DFT results

crystal	symmetry	system	method	remark	result	measured
CoSi₂	Fm3̄m	cleavage fracture on a (111) plane decorated with Nb_Co substitutional defects, CaF2-type structure, Nb areal density 2.05 nm⁻² or 1 per 4 in-plane primitive cells, neutral supercell, cut between layers spaced 1.53 Å, Si outermost on both faces, Nb residing on the relaxed cleaved surface	DFT (r2SCAN)	-	work function Φ (of the face with Nb) 4.8 eV	-
MoP(101̄0) surface	P6̄m2	WC prototype, asymmetric 16.8 Å slab optimized with 1×1 periodicity, cut across a 1.87 Å interplanar gap, one side ending in P and the other in Mo	DFT (r2SCAN)	r2SCAN probably overstates the clean faces' magnetism	work function Φ (on the side cut with P outermost) 5.4 eV; work function Φ (on the side cut with Mo outermost) 4.8 eV	-
TiN(2 2 1) surface	Fm3̄m	unreconstructed step, vicinal (111) with Ti-terminated terraces, lowest-energy edge in PBEsol at midway chemical potentials, least-coordinated atom Ti (3 neighbours), 0.67 extra N atoms per period compared with bulk and terraces	LDA on rescaled PBEsol geometries	not checked against measurements	work function Φ 4.3 eV	TiN (Fm-3m): work function = 4.7 eV
Al(111) surface alloy with 25 at.% Ir in the outermost layer	-	-	RPBE	the added element's arrangement is assumed	work function Φ 4.0 eV	-
Hf(0001) surface	P6₃/mmc	20.1 Å thick slab, relaxed (1×1) surface, cleaved between atomic layers 2.52 Å apart	DFT (r2SCAN)	r2SCAN probably overstates the clean faces' magnetism	work function Φ 4.2 eV	Hf (β, Im-3m): work function = 3.53 eV
Co(5 5 7) surface	Fm3̄m	stepped surface with (111) terraces, unreconstructed	RPBE on rescaled PBEsol geometries	not checked against measurements	work function Φ 4.6 eV	Co (fcc, Fm-3m): work function = 5 eV